Calculated properties

NbPd4 in I4/m
functional: r2SCAN-L
formation energy from the elements: -0.3 eV/atom

Pd5Sn in R32
functional: mBEEF
remark: doubtful: it includes the strain energy of another functional's geometry
formation energy from the elements: -0.4 eV/atom

Ga3Al2BP6 in P3m1
functional: HSE06
formation energy from the elements: -0.4 eV/atom

ScIrAg6 in Fm-3m
functional: r2SCAN
formation energy from the elements: 0.1 eV/atom

Cd4Se3Te in Pm
functional: PBEsol
formation energy from the elements: -0.5 eV/atom

Ca2MnSeO6 in I4/m
functional: HSE06
remark: not the ground state
formation energy from the elements: -1.8 eV/atom

SrTaPt in P4/nmm
functional: SevenNet-l3i5 (machine-learned potential)
remark: doubtful: it relaxed to a cell whose proportions differ from the given one's by over 8%
formation energy from the elements: -0.4 eV/atom

Mg2ZnSTe2 in Imm2
functional: HSE06
formation energy from the elements: -1.0 eV/atom

Ba4PBiO in I4mm
functional: HSE06
remark: doubtful: it includes the strain energy of another functional's geometry
formation energy from the elements: -1.6 eV/atom

LaRhSi in P4/nmm
functional: SevenNet-0 (machine-learned potential)
formation energy from the elements: -1.0 eV/atom

Hg3NBr3 in Pm
functional: r2SCAN
formation energy from the elements: -0.1 eV/atom

Cu3Ni4Ge2 in P-3m1
functional: r2SCAN
formation energy from the elements: -0.1 eV/atom

V4NiGa in Cmmm
functional: r2SCAN
formation energy from the elements: -0.1 eV/atom

TiVAl2 in I4/mmm
functional: HSE06
formation energy from the elements: -0.4 eV/atom

AlB3SbAs3 in Pm
functional: r2SCAN
formation energy from the elements: 0.0 eV/atom

Ga3AlP2N2 in Pmm2
functional: mBEEF
remark: doubtful: it includes the strain energy of another functional's geometry
formation energy from the elements: -0.4 eV/atom

HfZrTi2As2 in I4mm
functional: HSE06
formation energy from the elements: -1.1 eV/atom

In3AlP3As in R3m
functional: optB86b-vdW
remark: doubtful: it includes the strain energy of another functional's geometry
formation energy from the elements: -0.3 eV/atom

Mg5CdTe6 in Pm
functional: PBEsol+D3(BJ)
formation energy from the elements: -0.7 eV/atom

HgCd3Se3Te in P3m1
functional: r2SCAN
formation energy from the elements: -0.6 eV/atom

Mo8SiGe3 in P422
functional: PET-MAD-S 1.6 (machine-learned potential)
formation energy from the elements: -0.1 eV/atom

Mg2SnSiN4 in I-4
functional: LDA
formation energy from the elements: -1.0 eV/atom

Hf4Ta2Nb2Si3Ge in C2
functional: PBEsol
remark: doubtful: it relaxed to a cell whose proportions differ from the given one's by over 8%
formation energy from the elements: -0.7 eV/atom

Rh2Co3Ni in C2/m
functional: LDA
remark: doubtful: it includes the strain energy of another functional's geometry
formation energy from the elements: 0.1 eV/atom